r2SCAN predicts that TiNiAl2 (space group Cmcm) (remark: without LO-TO splitting) has a top zone-centre optical mode of 422 cm^-1. r²SCAN+rVV10 gives Ba3Bi2Se6 (space group R-3m) (constrained to the Sr3Bi2Se6 lattice) (remark: without LO-TO splitting) a top zone-centre optical mode of 198 cm^-1. LDA predicts that Ni3In2Ge (space group P6/mmm) (on the lattice of Ni3In2Sn) has a magnetic moment per atom of 0.00 μB per atom. r2SCAN predicts that Hf2ZrAg (space group P4/mmm) has a calculated band gap Eg of 0.00 eV.